## orthorhombic Zr8Ta3SbO26 [Pnc2, No. 30]
r2SCAN results
bulk modulus K: 213 GPa

## tetragonal Co5Pt4 [I4/mmm, No. 139]
r²SCAN+DMFT at 600 K with a fixed double counting results
relative resistivity variation (assumed scattering rate 1/τ → 0.1/τ): 31 %
paramagnetic DMFT electronic thermal conductivity at 600 K: 44.4 W/m·K

## rhombohedral Zr7I6Br8 [R3, No. 146]
HSE06 results
calculated Eg: 1.06 eV

## rhombohedral Bi2GaAsTe6 [R3, No. 146], temperature: 900, bands: hse06, carriers: holes, doping: 19
phonons at Γ and the response to a field (r²SCAN+rVV10) results
static dielectric constant used in AMSET: 28.5
effective polar-mode energy Epo: 14 meV

## tetragonal InSnS2 [P4/mmm, No. 123], (110) surface plane
r²SCAN+rVV10 results
surface energy: 0.32 J m⁻²

## orthorhombic BiGeTe3 [Cmc21, No. 36], (001) surface plane
r²SCAN+rVV10 results
surface energy: 0.14 J m⁻²

## rhombohedral Hf3B2C2 [R-3m, No. 166]
r2SCAN results
atomic volume: 11.4 A^3/atom

## tetragonal Fe5Co5Al6Si4 [I-4, No. 82], spin-orbit: if heavy
r2SCAN results
ρ(300 K) for 8 nm × 8 nm wire (r2SCAN, SOC-corrected where applicable): 32.7 micro-ohm cm

## Ra2SiO4 [Pnma]
r2SCAN results
density: 7.52 g/cc
ΔE vs. competing phases: -86 meV per atom
E_coh per atom: 5.87 eV atom⁻¹

## In4GaN5 [P42/mnm], (201) surface
r²SCAN+rVV10 results
surface energy: 1.40 J m⁻²

## rhombohedral CaAl2O4 [R3, No. 146]
r2SCAN results
net spin moment: 0.00 μB per atom

## cubic Ta6AlSn [Pm-3, No. 200]
PBEsol results
density: 14.47 g/cc
ΔE vs. competing phases: 57 meV per atom
electronic density of states at the Fermi level N(EF): 1.51 per eV per atom

## TlAg3In2S6 [C222]
r²SCAN+rVV10 results
formation energy: -0.43 eV atom⁻¹

## tetragonal Mg4In [I4/m, No. 87]
r2SCAN results
net spin moment: 0.00 μB per atom

## trigonal Bi3Rh3O11 [P-3m1, No. 164]
r2SCAN results
net spin moment: 0.00 μB per atom

## tetragonal AgZnSbTe4 [I-4, No. 82]
r2SCAN results
density: 5.60 g/cc
ΔE vs. competing phases: 93 meV per atom
E_coh per atom: 2.42 eV atom⁻¹